α-quartz silica, O vacancy (V(O)), charge -1, spin 1/2, about C1 symmetry, nucleus: O with 2 Si at 1.61 Å, 3.88 Å from the atom with the most spin
functional: PBEsol on HSE06 geometries
remark: a lower, rearranged state exists
isotropic ¹⁷O hyperfine coupling a: -6.91 MHz
axial ¹⁷O hyperfine coupling b (A∥ = a + 2b): -0.38 MHz
quadrupole coupling eQVzz/h of ¹⁷O: -5.28 MHz
net spin on the atom (in its Voronoi cell): 0.014 electrons

baddeleyite-type hafnium oxide, native Hf interstitial (Hf(i)), charge +1, spin 1/2, about C1 symmetry, nucleus: O with 5 Hf at 2.15 to 2.47 Å and 1 O at 2.43 Å, 2.47 Å from the atom with the most spin
functional: DD-PBE0 on HSE06 geometries
isotropic ¹⁷O hyperfine coupling a: -14.5 MHz
axial ¹⁷O hyperfine coupling b (A∥ = a + 2b): -1.24 MHz
quadrupole coupling eQVzz/h of ¹⁷O: -2.27 MHz
net spin on the atom (in its Voronoi cell): 0.013 electrons